Crystal & System & Functional & Remark & Lowest-direction migration energy relative to bulk [eV] & Migration barrier in the easiest direction minus the bulk's, plus the segregation energy [eV] \\
\hline
diffusion of the Al self-interstitial along the coincidence interface of NiAl(110) with Ta-terminated WC-type TaN(0001) & matched at 13:20 surface cells, rotated by 16.1°, TaN strained by 1.5% and -0.6% & RPBE & the same calculation in r2SCAN missed its lab check; an idealized interface; a path might leave an antisite behind; the defect's lowest form includes an antisite, and might come apart & 1.30 & -2.03 \\
diffusion of the interstitial F along the (131) twin boundary in C54 TiSi2 & with a the shortest axis and c the longest & RPBE & not checked against measurements; some host atoms leave their sites in the lowest form & 0.67 & -0.30 \\
diffusion of the Si self-interstitial along the Σ5 (310)[001] symmetric tilt grain boundary in fluorite CoSi2 & - & DFT (PBEsol) & not checked against measurements; the defect's lowest form includes an antisite, and might come apart; a path might leave an antisite behind; may depend on the cell's width & -1.32 & -2.59 \\